We ran r2SCAN on orthorhombic TaV3Ir2Co4 (Amm2, no. 38) and found that its density is 12.64 g/cm³, its mean distance to the nearest neighbour is 2.374 Å, its lattice constant a is 2.847 Å, its lattice constant b is 9.327 Å, its lattice constant c is 9.438 Å and its mean distance from Ta to its 6 nearest neighbours is 2.519 Å.

When the point defect Sb_{Se} (next to 2 Hg and 2 Zn) in orthorhombic CdHg2Zn2Se5 (F222, no. 22) (1/15 substitution) is calculated with r2SCAN, the lattice constant a is 5.926 Å, the lattice constant b is 5.921 Å, the lattice constant c is 30.61 Å, the mean distance from the doped site to its 4 nearest neighbours is 2.648 Å and the change in volume per atom is 1.293 %.

When the point defect V_{Se}^0 (site 1 of 2) in monoclinic Cu2ZnSiSe3Te (Cm, no. 8) (32-site supercell, all Δμ = 0 relative to the elemental phases) is calculated with PBEsol, the formation energy is 2.69 eV.

When a (100)-oriented surface of tetragonal LaIr2GaGe (P4/nmm, no. 129) (d_slab = 12.6 Å) is calculated with HISS, the work function is 3.75 eV.

When a two-dimensional structure of 1T-tin disulfide (5-layer stack) is calculated with LDA, the hole mass (harmonic mean over directions) is 2.637 m_e.

When KTl2TaSe4 (I-42m) is calculated with PBE0-1/3, the theoretical widest gap near the Fermi level is 4.055 eV and the theoretical gap between filled and empty levels is 4.055 eV.

We ran PBEsol on orthorhombic Sr3SSe2 (Immm, no. 71) and found that its formation energy is -2.10 eV/atom.

When a (010)-oriented surface of orthorhombic La5YIn6 (Immm, no. 71) (d_slab = 7.7 Å) is calculated with WC, the density of states within about 0.2 eV of the Fermi level is 0.945 states/eV per atom.

When the point defect Ag_{Rh} in tetragonal MnRhPt6 (I4/mmm, no. 139) (1/4 substitution) is calculated with OFR2, the density of states within about 0.4 eV of the Fermi level is 1.072 states/eV per atom and the largest spin moment on one atom is 3.962 μB.

When a (010)-oriented surface of monoclinic CsPdBr3 (C2/m, no. 12) (d_slab = 10.7 Å) is calculated with mBEEF (remark: doubtful: it includes the strain energy of another functional's geometry), the surface energy is 0.08 J/m2.

We ran PBEsol on orthorhombic Ni8CrIn7 (Cmmm, no. 65) (middle impurity pair) and found that its density of states within about 0.4 eV of the Fermi level is 0.594 states/eV per atom, its spin polarisation near the Fermi level is 5.49 %, its net spin moment of the cell is 7.808 μB and its largest spin moment on one atom is 3.079 μB.

We ran HSE06 on the (100) surface of SrBe2N2 (I4/mcm) (5.6 Å film) and found that its theoretical smallest direct gap is 2.285 eV.